Simulation summary

Calculations on the (W_Hf + V_O) complex in monoclinic HfO2 (P21/c) (O site, CN = 4 (Hf), d_avg = 2.20 Å, M = 1 μB (q = +1), 2 μB (q = 0)) with DD-r2SCAN + one-dimensional multiphonon theory with HSE06 coupling (remark: other routes probably dominate; such values missed their lab check badly, and real capture can be far faster) yield an electron capture cross-section σ_n at room temperature via direct multiphonon emission, defect charge q = +1 before capture of 2.3e-21 cm².
Calculations on a Ga atom (bonded to 6 O at 1.93 to 2.25 Å) in a-Ga-Zn-O (cation ratio Ga:Zn = 5:1) (melt-quench model no. 6, without defects) with r2SCAN (remark: such values missed their lab check; a learned potential made the glass) yield a ⁷¹Ga C_Q of 13.5 MHz and a quadrupolar asymmetry parameter η_Q of 0.23.
With r2SCAN, we obtain for the Mo_Cu substitutional defect at the Σ5(210)[001] STGB in fcc Cu (0 K tensile test normal to the grain boundary with no lateral cell relaxation, one Mo atom for every 0.14 nm² of boundary, 30-site bicrystal model measuring 3.6 Å in its narrowest direction with a boundary every 12 Å) (remark: not checked against measurements; usually a few % past an instability) a peak normal stress σ_max in an ab initio tensile test of 21.1 GPa.
Calculations on the recoil ejection of H from the surface of clean Si(100)-p(2×2) buckled-dimer surface after addition of 13.5 H atoms per nm² (one trajectory with 4.337 eV imparted along the outward normal to the topmost atom, H, held to the surface by 1 H-Si bond, 1.18 nm² surface cell at 0 K) with r2SCAN molecular dynamics yield a restoring force F acting on the recoiling H atom at 1.93 fs of 2.50 eV/Å, a restoring force F acting on the recoiling H atom at 4.19 fs of 2.72 eV/Å, a restoring force F acting on the recoiling H atom at 7.17 fs of 1.47 eV/Å, a restoring force F acting on the recoiling H atom at 11.07 fs of 0.72 eV/Å and a restoring force F acting on the recoiling H atom at 17.61 fs of 0.25 eV/Å.
With r2SCAN, we obtain for Cu on Ga's site next to interstitial Li in zinc-blende GaAs (F-43m) (charge -1) (remark: such values missed their lab check, which had only other elements; one k-point can split like atoms by about 0.3 eV) a Ga 2p core-electron binding energy shift ΔCEBE referenced to defect-free bulk (initial-state model, mean of 3 atoms at a distance of 3.3 Å from the defect centre) of -0.17 eV, a Ga 2p XPS binding energy shift from the pristine host (initial-state approximation, one atom 4.1 Å away from the defect center) of -0.31 eV and a Ga 2p core-electron binding energy shift ΔCEBE referenced to defect-free bulk (initial-state model, mean of 3 atoms at a distance of 4.9 Å from the defect centre) of -0.39 eV.
Calculations on the etch step *MoF5 + *F → MoF6(g) (the Mo is an adatom, and takes F from the terrace) on Mo(110) whose terrace holds 8.0 F atoms per nm² (cell area 1.12 nm²) with rev-vdW-DF2//r2SCAN+rVV10 (remark: not checked against measurements) yield a reaction energy to the separated products of 3.82 eV.
With r2SCAN+rVV10//rev-vdW-DF2, we obtain for Si2H6* → 2 SiH3* on acac-precovered Ru(0001) (1.9 acac/nm²) (1.59 nm² cell, acac: acetylacetonate) (remark: not checked against measurements; an adsorbate has partly split; it may split as it lands; a bond is so stretched that an adsorbate may be little more than its pieces) a surface reaction energy ΔE, each adsorbate in its own cell of -0.23 eV.
Calculations on a C atom (in C12H29N3Ta; bonded to N and 3 C) of the adsorbed product of the step O-H* + Ta(NtBu)(NEt2)3 → O-Ta(NtBu)(NEt2)2* + HNEt2 on amorphous InGaZnO4 with 6.9 OH groups/nm² (surface coverage 0.86 nm⁻²) with r2SCAN on r2SCAN+rVV10 geometries (remark: one small patch, and a learned potential made the glass; the surface is metastable, as it has a lower form; the product may have lower forms) yield a net Bader charge of the carbon atom in the ground state of 0.48 e, a Q_Bader of C (final state, incl. core-hole charge) of -0.66 e and a Bader electrons gained by the adsorbate upon core-hole creation (overestimates the charge transfer) of 0.16.